DFT results

| compound | case | functional | remark | Y 3d5/2 core-level shift with respect to the substrate line [eV] |
|---|---|---|---|---|
| hydroxylated bixbyite Y<sub>2</sub>O<sub>3</sub>(111) surface with 3.1 bridging OH groups per nm² | surface Y atom (bonded to 5 O, and to S of the adsorbate; 1.5 Å below the adsorbate-free surface's top heavy atom; one of 3 alike) beside the adsorbed product of the step OH* + EtSH → SEt* + H2O, adsorbate coverage of 0.52 per nm² | PBEsol ΔSCF on r2SCAN+rVV10 geometries | its lab check passed, but had no case like this; the product may have lower forms; less sure for a transition metal in a compound | 0.20 |